Calculated properties

[r²SCAN] As dangling bond (backed by one As, one Ga and one In) with added H near the interface of Al2O3 on As-terminated In0.5Ga0.5As(001), 0.9 Å into the In0.5Ga0.5As from interface 1, the upper As-terminated (001) face of In0.5Ga0.5As against Al2O3 (remark: one site in one model; shallow levels aren't counted; a lower structure may be missing): charge state stable throughout the band gap of In0.5Ga0.5As = 0.00 e